Simulation summary

crystal; space group; functional; result
Ni5Si; C2/m; r2SCAN; magnetic moment 0.28 Bohr magnetons per atom
Eu(HF2)2; Fddd; r2SCAN; magnetic moment on the europium atom 6.80 μB
tetragonal rubidium hexabromotellurate(IV); I4/m; r2SCAN+rVV10; "second-order elastic constant C11 28.7 GPa; second-order elastic constant C12 6.5 GPa; second-order elastic constant C13 13.8 GPa; second-order elastic constant C33 21.1 GPa; second-order elastic constant C44 6.0 GPa; second-order elastic constant C66 4.1 GPa"
La11Rh4Ag9; Cmmm; r2SCAN; volume per atom 25.6 Å^3/atom